## La5Pt2Sn in I4/mcm
DFT-r2SCAN results
bulk modulus: 54 GPa

## LuNi in Pnma
DFT-r2SCAN results
bulk modulus: 96 GPa